DFT results

According to r²SCAN, TiIrPt (No. 194) has a ΔH_f of -0.84 eV atom⁻¹. At the SevenNet-l3i5 (machine-learned potential) level, Ag4TeO4S (No. 198) shows a ΔH_f of -0.67 eV atom⁻¹. At the PBEsol+SOC level, Au12InSi (No. 148) shows a ΔH_f of 0.00 eV atom⁻¹. According to GGA-PBEsol, CsRb7As2I2 (Pm) has a ΔH_f of -0.71 eV atom⁻¹. According to vdW-DF2, MnAg2Au6Cu2 (No. 12) (remark: doubtful: it includes the strain energy of another functional's geometry) has a ΔH_f of 0.17 eV atom⁻¹. According to DFT-LDA, CaPtCuGa2 (No. 119) (remark: doubtful: it includes the strain energy of another functional's geometry) has a ΔH_f of -0.56 eV atom⁻¹. According to SOGGA, Sc4Ru2ZnGa (No. 166) (remark: doubtful: it includes the strain energy of another functional's geometry) has a ΔH_f of -0.50 eV atom⁻¹. At the r²SCAN level, YSc2Al (No. 99) shows a ΔH_f of -0.21 eV atom⁻¹. At the MACE-MPA-0 (machine-learned potential) level, a 2D sheet of HfSbTe4 (No. 12) (number of layers: 1) (remark: doubtful: it includes the strain energy of another functional's geometry) shows a ΔH_f of -0.46 eV atom⁻¹. At the r2SCAN+rVV10 level, CaNiO3 (No. 167) (remark: doubtful: it includes the strain energy of another functional's geometry) shows a ΔH_f of -1.88 eV atom⁻¹. At the DFT-LDA level, Mg4IrPtIn2 (No. 187) (remark: doubtful: it includes the strain energy of another functional's geometry) shows a ΔH_f of -0.43 eV atom⁻¹. According to PET-OMAD-S (machine-learned potential), Zr4TiIn3 (No. 139) has a ΔH_f of -0.31 eV atom⁻¹. According to DFT-LDA, Li2MgSnSe2S2 (No. 7) (remark: doubtful: it includes the strain energy of another functional's geometry) has a ΔH_f of -1.03 eV atom⁻¹. According to WC, YHfP2 (No. 166) (remark: doubtful: it includes the strain energy of another functional's geometry) has a ΔH_f of -1.56 eV atom⁻¹. At the DFT-LDA level, TaAu5 (No. 123) (remark: doubtful: it includes the strain energy of another functional's geometry) shows a ΔH_f of -0.05 eV atom⁻¹. According to HSE, WNi4 (I4/m) (remark: doubtful: it includes the strain energy of another functional's geometry) has a ΔH_f of 0.06 eV atom⁻¹. At the HSE06+D3(BJ) level, a sheet of Ta2Mo3S5Se5 (Cm) (1 layer) (remark: doubtful: it includes the strain energy of another functional's geometry) shows a ΔH_f of -0.81 eV atom⁻¹. At the HSE06+D3(BJ) level, PdNb2Te6 (No. 12) (remark: doubtful: it includes the strain energy of another functional's geometry) shows a ΔH_f of -0.48 eV atom⁻¹. According to r²SCAN, ZrTiTaGe2 (No. 65) has a ΔH_f of -0.70 eV atom⁻¹. At the HSE level, Hf4ZnInC2 (No. 187) (remark: doubtful: it includes the strain energy of another functional's geometry) shows a ΔH_f of -0.71 eV atom⁻¹. According to HSE, V10CuAu (No. 12) has a ΔH_f of -0.01 eV atom⁻¹. According to r²SCAN, half-Heusler LiGaSi has a ΔH_f of -0.21 eV atom⁻¹. At the DFT-LDA level, C14 Laves phase ScTc2 (remark: doubtful: it includes the strain energy of another functional's geometry) shows a ΔH_f of -0.28 eV atom⁻¹. According to SevenNet-l3i5 (machine-learned potential), aluminum orthoniobate (No. 18) has a ΔH_f of -2.66 eV atom⁻¹.